DFT results

* bare Ru(0001), reaction [C6H15O3Si]* + Ru(chd)(CO)3 → [C6H15O3Si]Ru(chd)(CO)2* + CO (Ru(chd)(CO)3 = tricarbonyl(1,3-cyclohexadiene)ruthenium) at a full inhibitor layer of trimethoxy(propyl)silane (bound by Si(nPr)(OMe)3 → SiC6H15O3* + ½ H2; 1.9 per nm²), 1.57 nm² cell, gas at 10 Pa: transition-state theory on rev-vdW-DF2//r2SCAN+rVV10 (remark: not checked against measurements; with estimated vibrations) log10 of the net rate per site in s⁻¹, ignoring competing reactions (150 °C) -20.8, log10 of the net rate per site in s⁻¹, ignoring competing reactions (250 °C) -17.6, log10 of the net rate per site in s⁻¹, ignoring competing reactions (350 °C) -15.3
* amorphous HfO2 with 6.7 OH per nm², reaction O-H* + HfI4 → O-HfI3* + HI at a full inhibitor layer of aniline (bound by aniline + OH* → C6H6N* + H2O; 4.2 per nm²), less one molecule per cell,, 1.19 nm² cell, gas at 10 Pa: transition-state theory on r2SCAN+rVV10 (remark: not checked against measurements; one patch of a glass that a learned potential made; with estimated vibrations) log10 of the net rate per site in s⁻¹, ignoring competing reactions (150 °C) -5.1, log10 of the net rate per site in s⁻¹, ignoring competing reactions (250 °C) -4.5, log10 of the net rate per site in s⁻¹, ignoring competing reactions (350 °C) -4.1
* amorphous Ta2O5 with 4.7 OH per nm², reaction O-H* + MoO2Cl2 → O-MoOCl2(OH)* at a full inhibitor layer of trimethoxy(propyl)silane (bound by Si(nPr)(OMe)3 + H* → SiC5H13O2* + CH4O; 1.6 per nm²), 1.27 nm² cell, gas at 10 Pa: transition-state theory on rev-vdW-DF2//r2SCAN+rVV10 (remark: not checked against measurements; one patch of a glass that a learned potential made; the product can fall back, so it assumes a further step that takes 1 s; the slab has a lower form; with estimated vibrations) log10 of the net rate per site in s⁻¹, ignoring competing reactions (250 °C) -6.5, log10 of the net rate per site in s⁻¹, ignoring competing reactions (400 °C) -8.1, log10 of the net rate per site in s⁻¹, ignoring competing reactions (550 °C) -9.1
* amorphous Si₃N₄ surface with 4.3 NH₂ nm⁻² and 4.3 NH nm⁻², reaction [CHO2]* + Ru(EtCp)2 → EtCp* + [CHO2]Ru(EtCp) (Ru(EtCp)2 = bis(ethylcyclopentadienyl)ruthenium) at a full inhibitor layer of HCOOH (bound by HCOOH + NH2* → CHO2* + NH3; 4.3 per nm²), 10 Pa gas pressure, 1.16 nm² cell: transition-state theory on ωB97M-V//r2SCAN+rVV10 (remark: not checked against measurements; a higher saddle may lie on the way; from a constrained structure, not a true saddle; its edge-sharing tetrahedra may be unusually reactive; one patch of a glass that a learned potential made; the slab has a lower form; with estimated vibrations) log10 of the net rate per site in s⁻¹, ignoring competing reactions (150 °C) -41.7, log10 of the net rate per site in s⁻¹, ignoring competing reactions (250 °C) -34.0, log10 of the net rate per site in s⁻¹, ignoring competing reactions (350 °C) -28.7
* disordered RuO₂/Ru(0001) with 3.8 OH nm⁻², a stand-in for ruthenium's native oxide, reaction O-[C3H9Si]* + HfCl4 → O-HfCl3* + [C3H9Si]Cl at a full inhibitor layer of (dimethylamino)trimethylsilane (bound by SiMe3(NMe2) + H* → SiC3H9* + C2H7N; 2.5 per nm²), 10 Pa gas pressure, 1.57 nm² cell: transition-state theory on r2SCAN+rVV10 (remark: not checked against measurements; one patch of a glass that a learned potential made; with estimated vibrations) log10 of the net rate per site in s⁻¹, ignoring competing reactions (150 °C) -24.4, log10 of the net rate per site in s⁻¹, ignoring competing reactions (250 °C) -20.1, log10 of the net rate per site in s⁻¹, ignoring competing reactions (350 °C) -17.1
* bare Cu(111), reaction Si(nPr)Cl3 → SiC3H7Cl2* + Cl* (Si(nPr)Cl3 = trichloro(propyl)silane), 0.88 nm² cell, gas at 10 Pa: transition-state theory on rev-vdW-DF2//r2SCAN+rVV10 (remark: this method missed its lab check on sticking probabilities; with estimated vibrations) log10 of the net rate per site in s⁻¹, ignoring competing reactions (150 °C) -6.2, log10 of the net rate per site in s⁻¹, ignoring competing reactions (250 °C) -5.1, log10 of the net rate per site in s⁻¹, ignoring competing reactions (350 °C) -5.2, log10 of the net rate per site in s⁻¹, ignoring competing reactions (450 °C) -6.2
* amorphous Al₂O₃ with 7.2 OH/nm², reaction InMe3 → InMe2* + Me* (InMe3 = trimethylindium), 10 Pa gas pressure, 1.11 nm² cell: transition-state theory on ωB97M-V//r2SCAN+rVV10 (remark: r2SCAN+rVV10 missed its lab check on sticking probabilities; includes a surface proton's move; one patch of a glass that a learned potential made; the product can fall back, so it assumes a further step that takes 1 s; the slab has a lower form; with estimated vibrations) log10 of the net rate per site in s⁻¹, ignoring competing reactions (150 °C) 0.5, log10 of the net rate per site in s⁻¹, ignoring competing reactions (250 °C) -1.8, log10 of the net rate per site in s⁻¹, ignoring competing reactions (350 °C) -4.0, log10 of the net rate per site in s⁻¹, ignoring competing reactions (450 °C) -5.5
* amorphous SiO₂ with 4.1 OH/nm², reaction O-[C3H9Si]* + RuCp2 → O-Ru(C5H5)* + [C3H9Si]C5H5 (RuCp2 = bis(cyclopentadienyl)ruthenium) at a full inhibitor layer of (dimethylamino)trimethylsilane (bound by SiMe3(NMe2) + H* → SiC3H9* + C2H7N; 2.8 per nm²), less one molecule per cell,, 10 Pa gas pressure, 1.45 nm² cell: transition-state theory on ωB97M-V//r2SCAN+rVV10 (remark: not checked against measurements; a higher saddle may lie on the way; an unconfirmed saddle; one patch of a glass that a learned potential made; the slab has a lower form; with estimated vibrations) log10 of the net rate per site in s⁻¹, ignoring competing reactions (150 °C) -41.5, log10 of the net rate per site in s⁻¹, ignoring competing reactions (250 °C) -33.8, log10 of the net rate per site in s⁻¹, ignoring competing reactions (350 °C) -28.5
* clean W(110) surface, reaction [I]* + HfCl4 → Cl* + [I]HfCl3* at a full inhibitor layer of iodoethane (bound by EtI → C2H4* + I* + ½ H2; 2.7 per nm²), less one molecule per cell,, 10 Pa gas pressure, 1.48 nm² cell: transition-state theory on rev-vdW-DF2//r2SCAN+rVV10 (remark: not checked against measurements; the product can fall back, so it assumes a further step that takes 1 s; the reference layer relaxed to a lower form; with estimated vibrations) log10 of the net rate per site in s⁻¹, ignoring competing reactions (150 °C) 3.5, log10 of the net rate per site in s⁻¹, ignoring competing reactions (250 °C) 2.9, log10 of the net rate per site in s⁻¹, ignoring competing reactions (350 °C) 1.4
* bare Mo(110), reaction Ti(NMe2)4 → Ti(NMe2)3* + NMe2* (Ti(NMe2)4 = tetrakis(dimethylamido)titanium), 1.12 nm² cell, gas at 10 Pa: transition-state theory on r2SCAN+rVV10 (remark: this method missed its lab check on sticking probabilities; the product can fall back, so it assumes a further step that takes 1 s; with estimated vibrations) log10 of the net rate per site in s⁻¹, ignoring competing reactions (150 °C) -3.8, log10 of the net rate per site in s⁻¹, ignoring competing reactions (250 °C) -3.2, log10 of the net rate per site in s⁻¹, ignoring competing reactions (350 °C) -2.7, log10 of the net rate per site in s⁻¹, ignoring competing reactions (450 °C) -2.4
* amorphous TiO₂ with 4.1 OH/nm², reaction C5H7O2* + H* → Hacac at a full inhibitor layer of acetylacetone (enol) (bound by Hacac + OH* → C5H7O2* + H2O; 2.0 per nm²), A = 1.46 nm² per cell: transition-state theory on ωB97M-V//r2SCAN+rVV10 (remark: r2SCAN+rVV10 missed its lab check on layers' densities and losses; a higher saddle may lie on the way; one patch of a glass that a learned potential made; the loss may only thin the layer) log10 of the net rate per site in s⁻¹, ignoring competing reactions (150 °C) -4.1, log10 of the net rate per site in s⁻¹, ignoring competing reactions (250 °C) 0.2, log10 of the net rate per site in s⁻¹, ignoring competing reactions (350 °C) 3.1, log10 of the net rate per site in s⁻¹, ignoring competing reactions (450 °C) 5.2
* AlN(0001), with NH2 on three in four of the top Al atoms and NH3 on the rest, reaction N-H* + Ru(acac)3 → N-Ru(acac)2* + Hacac (Ru(acac)3 = tris(acetylacetonato)ruthenium), 1.00 nm² cell, gas at 10 Pa: transition-state theory on HSE06-D3(BJ)//r2SCAN+rVV10 (remark: r2SCAN+rVV10 missed its lab check on sticking probabilities; a higher saddle may lie on the way; crowded by its periodic images; the polar slab has an unscreened field) log10 of the net rate per site in s⁻¹, ignoring competing reactions (150 °C) -11.0, log10 of the net rate per site in s⁻¹, ignoring competing reactions (250 °C) -9.8, log10 of the net rate per site in s⁻¹, ignoring competing reactions (350 °C) -8.9, log10 of the net rate per site in s⁻¹, ignoring competing reactions (450 °C) -8.3
* amorphous MoO₃ surface bearing 4.1 OH groups per square nanometer, a model of the native oxide on Mo metal, reaction Ru(EtCp)2 → C14H17Ru* + H* (by C-H scission; Ru(EtCp)2 = bis(ethylcyclopentadienyl)ruthenium), 10 Pa gas pressure, 1.46 nm² cell: transition-state theory on HSE06-D3(BJ)//r2SCAN+rVV10 (remark: r2SCAN+rVV10 missed its lab check on sticking probabilities; a by-product's leaving isn't counted; a lower path may exist; an electron probably moves on adsorption; its electronic state is in doubt; one patch of a glass that a learned potential made; the adsorbed molecule is an ion; the product can fall back, so it assumes a further step that takes 1 s; with estimated vibrations) log10 of the net rate per site in s⁻¹, ignoring competing reactions (150 °C) -6.8, log10 of the net rate per site in s⁻¹, ignoring competing reactions (250 °C) -3.2, log10 of the net rate per site in s⁻¹, ignoring competing reactions (350 °C) -1.4, log10 of the net rate per site in s⁻¹, ignoring competing reactions (450 °C) -1.7
* OH-terminated a-WO₃ (4.1 OH/nm²) as a model for tungsten native oxide, reaction O-H* + Ru(EtCp)2 → O-Ru(EtCp)* + EtCpH (Ru(EtCp)2 = bis(ethylcyclopentadienyl)ruthenium) at a full inhibitor layer of trimethoxy(propyl)silane (bound by Si(nPr)(OMe)3 + H* → SiC5H13O2* + CH4O; 2.0 per nm²), 10 Pa gas pressure, 1.46 nm² cell: transition-state theory on rev-vdW-DF2//r2SCAN+rVV10 (remark: not checked against measurements; a surface atom is drawn up, over an unknown barrier; no saddle was found; one patch of a glass that a learned potential made; the products lie above the transition state; with estimated vibrations) log10 of the net rate per site in s⁻¹, ignoring competing reactions (150 °C) -32.0, log10 of the net rate per site in s⁻¹, ignoring competing reactions (250 °C) -26.2, log10 of the net rate per site in s⁻¹, ignoring competing reactions (350 °C) -22.3
* clean TiN(100), reaction RuCp2 → C10H9Ru* + H* (by C-H scission, with the H going to the surface's N; RuCp2 = bis(cyclopentadienyl)ruthenium) at a full inhibitor layer of bis(dimethylamino)dimethylsilane (bound by SiMe2(NMe2)2 → SiC4H12N* + C2H6N*; 1.1 per nm²), 10 Pa gas pressure, 1.78 nm² cell: transition-state theory on r2SCAN+rVV10 (remark: not checked against measurements; its electronic state is in doubt; the product can fall back, so it assumes a further step that takes 1 s; with estimated vibrations) log10 of the net rate per site in s⁻¹, ignoring competing reactions (150 °C) -18.1, log10 of the net rate per site in s⁻¹, ignoring competing reactions (250 °C) -17.0, log10 of the net rate per site in s⁻¹, ignoring competing reactions (350 °C) -16.2
* amorphous InGaZnO₄ with 6.9 OH/nm², reaction MoO2Cl2 → MoO2Cl* + Cl* at a full inhibitor layer of aniline (bound by aniline + OH* → C6H6N* + H2O; 4.3 per nm²), 10 Pa gas pressure, 1.16 nm² cell: transition-state theory on rev-vdW-DF2//r2SCAN+rVV10 (remark: not checked against measurements; an unconfirmed saddle; one patch of a glass that a learned potential made; the product can fall back, so it assumes a further step that takes 1 s; the slab has a lower form; with estimated vibrations) log10 of the net rate per site in s⁻¹, ignoring competing reactions (250 °C) -10.1, log10 of the net rate per site in s⁻¹, ignoring competing reactions (400 °C) -10.8, log10 of the net rate per site in s⁻¹, ignoring competing reactions (550 °C) -11.2
* bare C54-TiSi2(001), reaction Ru(tmm)(CO)3 → Ru(CO)3* + tmm* (Ru(tmm)(CO)3 = tricarbonyl(trimethylenemethane)ruthenium) at a full inhibitor layer of bis(dimethylamino)dimethylsilane (bound by SiMe2(NMe2)2 → SiC4H12N* + C2H6N*; 1.3 per nm²), less one molecule per cell,, 1.57 nm² cell, gas at 10 Pa: transition-state theory on optB88-vdW//r2SCAN+rVV10 (remark: not checked against measurements; an upper limit; other bonds change too; the slab has a lower form; with estimated vibrations) log10 of the net rate per site in s⁻¹, ignoring competing reactions (150 °C) 4.2, log10 of the net rate per site in s⁻¹, ignoring competing reactions (250 °C) 4.2, log10 of the net rate per site in s⁻¹, ignoring competing reactions (350 °C) 4.1
* bare NiSi(010), in the setting Pnma, whose b is the shortest axis, reaction [C5H14NSi]* + HfCl4 → Cl* + [C5H14NSi]HfCl3* at a full inhibitor layer of (dimethylamino)trimethylsilane (bound by SiMe3(NMe2) → SiC5H14N* + ½ H2; 0.9 per nm²), 1.13 nm² cell, gas at 10 Pa: transition-state theory on rev-vdW-DF2//r2SCAN+rVV10 (remark: not checked against measurements; the product can fall back, so it assumes a further step that takes 1 s; the slab has a lower form; with estimated vibrations) log10 of the net rate per site in s⁻¹, ignoring competing reactions (150 °C) -20.3, log10 of the net rate per site in s⁻¹, ignoring competing reactions (250 °C) -17.4, log10 of the net rate per site in s⁻¹, ignoring competing reactions (350 °C) -16.6